DFT results

1. La2Ir2Ni in C2/m, Ag at the Ir position, 1 in 12: r2SCAN+rVV10 (remark: doubtful: it includes the strain energy of another functional's geometry) energy of substitution 1.16 eV
2. β-TaNO in P21/c, Au substituting for Ta, 1 in 8: optB88-vdW (remark: doubtful: it includes the strain energy of another functional's geometry) energy of substitution 10.43 eV
3. CuAl2-type Ta2Ni, Li at the Ni position, 1 in 8: HSE06 hybrid DFT (remark: doubtful: it includes the strain energy of another functional's geometry) energy of substitution 2.55 eV
4. 1T-titanium(IV) telluride, Ga at the Ti position, 1 in 9: vdW-DF3-opt1 energy of substitution 2.32 eV
5. AgIn3P2Se2 in P-4m2, Te at the P position, 1 in 8: HSE06 hybrid DFT (remark: doubtful: it includes the strain energy of another functional's geometry) energy of substitution 0.93 eV
6. γ-Ti3O5 in C2/c, P substituting for O (site 1 of 3), 1 in 20: HSE06 hybrid DFT energy of substitution 5.93 eV
7. Fe2CoGe in F-43m, Ru substituting for Fe (next to 4 Co and 4 Fe), 1 in 16: r2SCAN meta-GGA energy of substitution 0.82 eV
8. Cr23C6 in Fm-3m, Au substituting for Cr (4-fold site), 1 in 23: r2SCAN+rVV10 energy of substitution 0.86 eV